DFT results

PBE run on Cs2MgPb4 [Cmc21, orthorhombic] finished: net magnetic moment = 0.00 μB per atom
r2SCAN run on Li5Ir2Ga3 [R-3m, rhombohedral] finished: net magnetic moment = 0.00 μB per atom
r2SCAN+U+rVV10 run on VReBr6 [P-31m, trigonal] finished: net magnetic moment = 0.00 μB per atom
PBE run on Cs4Te [Pm-3m, cubic] finished: net magnetic moment = 0.00 μB per atom
r2SCAN run on LaCrTeO6 [P-31c, trigonal] finished: net magnetic moment = 0.00 μB per atom
PBE run on SnGe2S6 [Fdd2] finished: net magnetic moment = 0.00 μB per atom
r2SCAN run on Y4PdGa12 [Im-3m, cubic] finished: net magnetic moment = 0.00 μB per atom
r2SCAN run on YCr2Si2 [I4/mmm, tetragonal] finished: net magnetic moment = 0.00 μB per atom